Calculated properties

We ran r2SCAN shifted to the HSE06 gap on CuTaSe3 [Pnma] and found that its n_a(589 nm) is 3.12, its refractive index n_b at 589 nm is 2.71 and its refractive index for 589 nm light polarised parallel to the c-axis is 3.82.
When C20H13N3OS [P-1] is calculated with r2SCAN+rVV10 shifted to the HSE06 gap, the RI at 589 nm (vibration direction 42° from a) is 1.63, the n (λ = 589 nm, E at 46° to c) is 2.18 and the n(589 nm) at 27° from the b axis is 3.82.
When C2H9ClFeN3O3S [P-1] is calculated with r2SCAN+rVV10 shifted to the HSE06 gap, the RI at 589 nm (vibration direction 35° from a) is 1.79, the n (λ = 589 nm, E at 19° to c) is 2.42 and the n(589 nm) at 14° from the b axis is 2.51.
We ran r2SCAN shifted to the HSE06 gap on AgSeF5 [Cc] and found that its n (λ = 589 nm, E at 30° to c) is 1.56, its refractive index n_b at 589 nm is 1.71 and its RI at 589 nm (vibration direction 45° from a) is 1.71.